Computed values

* Ti4HfSiN2 in P-6m2: r2SCAN+SOC density of states within about 0.2 eV of the Fermi level 0.610 states/eV per atom
* AuBaSn in P6$_3$/mmc: DFT-PBEsol density of states within about 0.2 eV of the Fermi level 1.089 states/eV per atom, shear modulus (Hill average) 16.08 GPa, Young's modulus (Hill average) 43.29 GPa, energy relative to the P-6m2 structure 23.11 meV/atom, Poisson's ratio (Hill average) 0.346, longitudinal speed of sound in a polycrystal 2.894 km/s
* Ge$_3$Pd$_4$Sr$_2$Zn in P$\bar{4}$m2: OFR2 density of states within about 0.2 eV of the Fermi level 0.503 states/eV per atom
* PbU in I4$_1$/amd: PBEsol+SOC density of states within about 0.2 eV of the Fermi level 2.029 states/eV per atom, largest spin moment on one atom 2.268 μB, largest orbital moment on one atom, in size 2.461 μB
* BMg$_2$Pt$_4$ in Cmmm, pressure: 12 GPa: WC density of states within about 0.2 eV of the Fermi level 0.285 states/eV per atom
* BaCoZn3 in Pm-3m: AM05 density of states within about 0.2 eV of the Fermi level 0.498 states/eV per atom
* S$_5$Sn$_3$Te in P3m1: rev-vdW-DF2 density of states within about 0.2 eV of the Fermi level 0.250 states/eV per atom
* GaInTe$_3$ in R3m: r2SCAN+D3(BJ) density of states within about 0.2 eV of the Fermi level 0.281 states/eV per atom
* Ti2AuNiCu2In2 in P-4m2: DFT (r2SCAN) density of states within about 0.2 eV of the Fermi level 0.306 states/eV per atom, shear modulus (Hill average) 45.56 GPa, Young's modulus (Hill average) 123.6 GPa, elastic constant C11 228.4 GPa, elastic constant C12 68.46 GPa, elastic constant C13 132.6 GPa
* Al$_2$BaO$_6$Sn in P4/mmm, pressure: 8 GPa: BEEF-vdW density of states within about 0.2 eV of the Fermi level 0.219 states/eV per atom
* Ba2CoSeO6 in Fm-3m: SCAN density of states within about 0.2 eV of the Fermi level 0.497 states/eV per atom, spin polarisation near the Fermi level -98.26 %, largest spin moment on one atom 2.507 μB
* NpRu$_2$ in Fd$\bar{3}$m: DFT-PBEsol density of states within about 0.2 eV of the Fermi level 2.383 states/eV per atom, spin polarisation near the Fermi level 50.09 %, largest spin moment on one atom 3.138 μB